crystal & case & theory & remark & result \\
\hline
gas-phase reaction SnCl4(SMe2) → SnCl4 + Me2S & - & CCSD(T)//PBE0-D3(BJ) & not checked against measurements & ΔH_diss(298 K) of the bond 42.4 kJ mol⁻¹ \\
the gas-phase reaction SiH3(NH2) → SiH3 + NH2 & - & r²SCAN-D4//PBE0-D3(BJ) & not checked against measurements & ΔH_diss(298 K) of the bond 399.6 kJ mol⁻¹ \\
gas-phase reaction P(vinyl)Cl2 → PCl2 + vinyl & - & PBE0-D3(BJ) & not checked against measurements & ΔH_diss(298 K) of the bond 318.9 kJ mol⁻¹; entropy change of the reaction at 298 K and 1 bar 178 J/(mol K) \\
gas-phase reaction Zr(OMe)4(SMe2) → Zr(OMe)4 + Me2S & - & PBE0-D3(BJ) & not checked against measurements & ΔH_diss(298 K) of the bond 39.1 kJ mol⁻¹; entropy change of the reaction at 298 K and 1 bar 154 J/(mol K) \\
gas-phase reaction FeCl2 → FeCl + Cl & - & CCSD(T)//PBE0-D3(BJ) & a ground state's spin is unsure; a large T1 diagnostic & ΔH_diss(298 K) of the bond 489.7 kJ mol⁻¹ \\
gas-phase reaction SbH2(OtBu) → SbH2 + OtBu & - & PBE0-D3(BJ) & not checked against measurements & ΔH_diss(298 K) of the bond 254.7 kJ mol⁻¹; entropy change of the reaction at 298 K and 1 bar 166 J/(mol K) \\
gas-phase reaction InBr3(AsH3) → InBr3 + AsH3 & - & ωB97M-V//PBE0-D3(BJ) & this method missed its lab check & ΔH_diss(298 K) of the bond 48.7 kJ mol⁻¹; ΔG (298 K, 1 bar) 9 kJ mol⁻¹; ΔG (500 K, 1 bar) -21 kJ mol⁻¹; ΔG (700 K, 1 bar) -50 kJ mol⁻¹ \\
the gas-phase reaction Ga(NMe2)(OH)2 → Ga(NMe2)(OH) + OH & - & r²SCAN-D4//PBE0-D3(BJ) & not checked against measurements & ΔH_diss(298 K) of the bond 410.8 kJ mol⁻¹ \\
the gas-phase reaction TiEt4 → TiEt3 + Et & - & r²SCAN-D4//PBE0-D3(BJ) & - & ΔH_diss(298 K) of the bond 241.5 kJ mol⁻¹ \\
the gas-phase reaction Rh(iPr-amd)(chd) → Rh(chd) + iPr-amd & chd: 1,3-cyclohexadiene, iPr-amd: N,N'-diisopropylacetamidinato & ωB97M(2)//PBE0-D3(BJ) & not checked against measurements; far from the other functionals; a structure keeps a stray imaginary mode & ΔH_diss(298 K) of the bond 448.2 kJ mol⁻¹ \\
gas-phase reaction W(vinyl)F5 → WF5 + vinyl & - & ωB97M-V//PBE0-D3(BJ) & not checked against measurements & ΔH_diss(298 K) of the bond 222.3 kJ mol⁻¹; ΔG (298 K, 1 bar) 166 kJ mol⁻¹; ΔG (500 K, 1 bar) 128 kJ mol⁻¹; ΔG (700 K, 1 bar) 90 kJ mol⁻¹ \\
gas-phase reaction HfMeCl3 → HfMeCl2 + Cl & - & r²SCAN-D4//PBE0-D3(BJ) & not checked against measurements & ΔH_diss(298 K) of the bond 523.5 kJ mol⁻¹ \\
the gas-phase reaction Ti(OMe)3(OEt) → Ti(OMe)3 + OEt & - & ωB97M-V//PBE0-D3(BJ) & not checked against measurements; unsure, as CCSD(T) disagrees & ΔH_diss(298 K) of the bond 372.3 kJ mol⁻¹; ΔG (298 K, 1 bar) 308 kJ mol⁻¹; ΔG (500 K, 1 bar) 261 kJ mol⁻¹; ΔG (700 K, 1 bar) 214 kJ mol⁻¹ \\
gas-phase reaction SnH2(CO) → SnH2 + CO & - & r²SCAN-D4//PBE0-D3(BJ) & not checked against measurements & ΔH_diss(298 K) of the bond 66.1 kJ mol⁻¹ \\
gas-phase reaction LaCp3(OH2) → LaCp3 + H2O & - & r²SCAN-D4//PBE0-D3(BJ) & not checked against measurements & ΔH_diss(298 K) of the bond 56.1 kJ mol⁻¹ \\
the gas-phase reaction MoCp(CO)2(NO) → MoCp(CO)2 + NO & - & CCSD(T)//PBE0-D3(BJ) & not checked against measurements; a ground state's spin is unsure & ΔH_diss(298 K) of the bond 350.1 kJ mol⁻¹ \\